| crystal | case | functional | remark | energy of reaction between isolated reactants and isolated products [eV] | energy of reaction from isolated reactants to adsorbed products, before any product desorbs [eV] | E_des (product) [eV] |
|---|---|---|---|---|---|---|
| α-cristobalite SiO2(101) with 4.9 single silanols per nm² | reaction O-Sn(NMe2)3* + OH → O-Sn(NMe2)2(OH)* + NMe2 (ligand's substitution by a radical; following O-H* + Sn(NMe2)4 → O-Sn(NMe2)3* + HNMe2; the grafted Sn is bonded to one O of the surface), 1.63 nm² cell | ωB97M-V//r²SCAN+rVV10 with a CCSD(T) cluster correction | not checked against measurements | -1.15 | -1.80 | 0.65 |